First-principles data

Co1 O2 Pt1 in No. 166, +1.2% biaxial strain in the (0001) plane by DFT-PBEsol (remark: doubtful: the average over energy may be far from the value at the Fermi level itself, and can even change the other way) -> density of states within about 0.2 eV of the Fermi energy 0.151 states/eV per atom
PdAu2In in Fm-3m by DFT (r2SCAN) -> density of states within about 0.2 eV of the Fermi energy 0.317 states/eV per atom, average v_F 12.07 10⁵ m/s, E − E(P4/mmm) 57.61 meV atom⁻¹
Au1 Cu2 Pd1 in No. 160 by r2SCAN+rVV10 -> density of states within about 0.2 eV of the Fermi energy 0.366 states/eV per atom, average v_F 8.002 10⁵ m/s
Ca1 Ge2 Mg1 Pd2 in No. 164 by HISS -> density of states within about 0.2 eV of the Fermi energy 0.363 states/eV per atom
N1 Pd1 Zn3 in No. 221 by hybrid DFT (HSE06) -> density of states within about 0.2 eV of the Fermi energy 0.312 states/eV per atom, isotropic shear modulus μ (Hill approximation) 30.59 GPa, modulus of elasticity (Hill average) 84.47 GPa, second-order elastic constant C11 147.8 GPa, second-order elastic constant C12 103.1 GPa, second-order elastic constant C44 37.74 GPa
C3 Ge1 Nb1 Si2 Sn1 in No. 8, on the lattice of GePbSi2C3Sn by DFT (r2SCAN) -> density of states within about 0.2 eV of the Fermi energy 0.465 states/eV per atom
La1 Ni1 P1 in No. 109 by DFT (r2SCAN) -> density of states within about 0.2 eV of the Fermi energy 0.430 states/eV per atom
Ag1 W3 in No. 71 by hybrid DFT (HSE06) -> density of states within about 0.2 eV of the Fermi energy 0.514 states/eV per atom, average v_F 4.996 10⁵ m/s